Simulation summary

Sr2AgHg in Amm2 by DFT-HSE06 -> transverse speed of sound in a polycrystal 1.377 km/s, elastic Debye temperature 141.9 K
InGa3Al4P8 in R3m by DFT-r2SCAN -> transverse speed of sound in a polycrystal 3.881 km/s, elastic Debye temperature 464.9 K
BaSrMg2 in P4/mmm by PET-OMAD-S (machine-learned potential) -> transverse speed of sound in a polycrystal 1.847 km/s, elastic Debye temperature 183.2 K
Li3Hf2ZrSe6 in P-31m by PET-OMAD-S (machine-learned potential) -> transverse speed of sound in a polycrystal 2.280 km/s, elastic Debye temperature 280.7 K
TiPtSi in F-43m by DFT-PBEsol -> transverse speed of sound in a polycrystal 2.859 km/s, elastic Debye temperature 373.7 K
Ta3Cu in Cmmm by DFT-r2SCAN -> transverse speed of sound in a polycrystal 1.926 km/s, elastic Debye temperature 253.5 K
Hg4Zn4Se7S in P1 by MACE-MPA-0 (machine-learned potential) -> transverse speed of sound in a polycrystal 1.669 km/s, elastic Debye temperature 186.8 K
Ba2SrMgO in P4/mmm by vdW-DF -> transverse speed of sound in a polycrystal 2.081 km/s, elastic Debye temperature 212.8 K
Mg2AgPtSb2 in P-4m2 by PET-OMAD-S (machine-learned potential) -> transverse speed of sound in a polycrystal 1.911 km/s, elastic Debye temperature 229.1 K
In3BiO7 in Cmcm by DFT-PBEsol -> transverse speed of sound in a polycrystal 2.663 km/s, elastic Debye temperature 380.8 K
Y2SnTe4 in C2/m by DFT-PBEsol -> transverse speed of sound in a polycrystal 1.713 km/s, elastic Debye temperature 175.1 K
Fe2GeS4 in I-42m by DFT-r2SCAN -> transverse speed of sound in a polycrystal 2.524 km/s, elastic Debye temperature 304.0 K
Zr3Sc3Ru2Pt4 in I4/mmm by MACE-MPA-0 (machine-learned potential) -> transverse speed of sound in a polycrystal 1.939 km/s, elastic Debye temperature 248.2 K
CuAlSSe in Cc by DFT-PBEsol -> transverse speed of sound in a polycrystal 2.769 km/s, elastic Debye temperature 342.7 K
InGa3Al4Sb8 in R3m by DFT-r2SCAN -> transverse speed of sound in a polycrystal 2.543 km/s, elastic Debye temperature 270.8 K
Li2CdSnTeSe3 in Cm by DFT-PBEsol -> transverse speed of sound in a polycrystal 1.607 km/s, elastic Debye temperature 179.0 K
Zr4Fe4AlGa in C2/m by SevenNet-l3i5 (machine-learned potential) -> transverse speed of sound in a polycrystal 1.993 km/s, elastic Debye temperature 265.5 K
Pb2Cd3SSe4 in Imm2 by DFT-PBEsol -> transverse speed of sound in a polycrystal 1.421 km/s, elastic Debye temperature 159.1 K
Ca4Ru3IrGa2Si2 in Fmm2 by PET-MAD-S 1.6 (machine-learned potential) -> transverse speed of sound in a polycrystal 2.538 km/s, elastic Debye temperature 302.2 K
Na8SeS3 in Pm-3m by PET-OMAD-S (machine-learned potential) -> transverse speed of sound in a polycrystal 2.740 km/s, elastic Debye temperature 315.9 K
Mn2Bi in P4/nmm by DFT-HSE06 (remark: not the ground state) -> transverse speed of sound in a polycrystal 1.684 km/s, elastic Debye temperature 199.4 K
Ta3Nb5Mo4 in I4/mmm by SevenNet-l3i5 (machine-learned potential) -> transverse speed of sound in a polycrystal 1.461 km/s, elastic Debye temperature 191.1 K
CdMgZnTe3 in Cc by PET-OMat-S (machine-learned potential) -> transverse speed of sound in a polycrystal 1.788 km/s, elastic Debye temperature 185.0 K
Cs4K2Rb2SeS3 in Fmm2 by DFT-PBEsol -> transverse speed of sound in a polycrystal 1.334 km/s, elastic Debye temperature 129.8 K